Simulation summary

4H-SiC(0001), with one H on each top Si atom, reaction Si-H* + RuCp2 → Si-Ru(C5H5)* + CpH (RuCp2 = bis(cyclopentadienyl)ruthenium), 0.98 nm² cell | HSE06-D3(BJ)//r2SCAN+rVV10 (remark: not checked against measurements; on the hexagonally stacked one of this polytype's two terraces) | reaction energy (from the separated reactants to the separated products): 1.44 eV
Al2O3 in non-crystalline form, reaction Al-O + H2 → Al-H + H-O of one molecule with one Al-O bond, minimum encountered when sampling such bonds | r2SCAN on r2SCAN+rVV10 geometries (remark: the same calculation in r2SCAN+rVV10 missed its lab check on reaction energies; a learned potential made the glass; the search is unsure in glasses with a metal; includes a lasting rearrangement of the glass) | reaction energy (from the free gas and the empty glass, negative if favourable): 0.54 eV
SiO2 in non-crystalline form, reaction Si-O + H2O → Si-OH + H-O of one molecule with one Si-O bond, one scissile bond of 1.61 Å selected for a low-lying transition state, with 4 O around the target Si and 2 Si around the leaving O, whose other bond is at 132° to it | r2SCAN+rVV10 (remark: this method missed its lab check on reaction energies; a learned potential made the glass) | reaction energy (from the free gas and the empty glass, negative if favourable): -0.49 eV
clean (110) facet of Mo, reaction InMe3 → InCH3* + CH3* + CH3* (in which further bonds part too; InMe3 = trimethylindium), cell footprint 1.12 nm² | RPBE//r2SCAN+rVV10 (remark: not checked against measurements; other bonds change too) | reaction energy (from the separated reactants to the adsorbed products): -2.52 eV
Al(CH3)3F(a) + RhF5(a) → Al(CH3)2F(a) + Rh(CH3)F5(a) on a Rh(111) surface | RPBE//rev-vdW-DF2 (remark: this method puts whole depositions too far uphill; a bond is so stretched that an adsorbate may be little more than its pieces; a pose with a barely broken bond is lower) | reaction energy (each species adsorbed separately): -0.97 eV
bare Ru(0001), reaction AlEt3 → AlEt2* + Et* (AlEt3 = triethylaluminium) at a full inhibitor layer of aniline (bound by aniline → C6H6N* + ½ H2; 1.9 per nm²), 1.57 nm² cell | optB88-vdW//r2SCAN+rVV10 (remark: not checked against measurements) | reaction energy (from the separated reactants to the adsorbed products): -2.07 eV
TiSi2(131) surface step CH2NH(ad) → CHNH(ad) + H(ad) (Strukturbericht C54, Si/Ti-terminated, cell edges a < b < c) | r2SCAN+rVV10//rev-vdW-DF2 (remark: not checked against measurements) | reaction energy (each species adsorbed separately): 0.18 eV
Ir(CH2CHCH2)(CH2CHCH)* fragmentation step giving Ir(CH2CHCH2)* + CH2CHCH* on an IrAl(110) slab with an Al/Ir mixed termination | RPBE//rev-vdW-DF2 (remark: this method puts whole depositions too far uphill) | reaction energy (each species adsorbed separately): 0.68 eV
the reaction Ni(tmeda)Cl2* + Si* → Ni(tmeda)Cl* + SiCl* on Ni/Si-terminated NiSi(111), tmeda: tetramethylethylenediamine | RPBE//rev-vdW-DF2 (remark: this method puts whole depositions too far uphill) | reaction energy (each species adsorbed separately): -1.49 eV
reaction Hacac* → acac* + H* on Si-terminated PtSi(011) (axes b < a < c), Hacac: acetylacetone (enol), acac: acetylacetonate | r2SCAN+rVV10//rev-vdW-DF2 (remark: not checked against measurements) | reaction energy (each species adsorbed separately): -0.75 eV
amorphous HfO2 with 6.7 OH per 100 Å² of surface, reaction O-H* + Hf(NMe2)4 → O-Hf(NMe2)3* + HNMe2 (Hf(NMe2)4 = tetrakis(dimethylamido)hafnium) at a full inhibitor layer of hexamethyldisilazane (bound by SiMe3(NHSiMe3) + H* → SiC3H9* + SiC3H11N; 2.5 per nm²), less one molecule per cell,, cell footprint 1.19 nm² | ωB97M-V//r2SCAN+rVV10 (remark: not checked against measurements; one patch of a glass that a learned potential made; the separated products may be too high) | reaction energy (from the separated reactants to the separated products): -1.67 eV
elementary step HCHO* → CH2* + O* at the Al/Sc-terminated (111) surface of Al3Sc | rev-vdW-DF2 (remark: not checked against measurements) | reaction energy (each species adsorbed separately): -1.94 eV